Computed values

According to SevenNet-l3i5 (machine-learned potential), rhombohedral InGaScAlO6 (space group #146) has a bulk modulus of 184 GPa.
According to DFT (PBEsol), cubic ordered CaTe0.75Se0.25 (space group #221) has a formation energy of -1.7 eV/atom.
According to DFT (PBEsol), a trigonal HfZr2CN2(10-10) slab (space group #164) (11.2 Å film) has a surface energy of 3.0 J/m2.
According to r2SCAN meta-GGA, a neutral H interstitial in β-MoB2 (space group R-3m) (24-atom cell, Mo-rich) has a formation energy of 1.1 eV.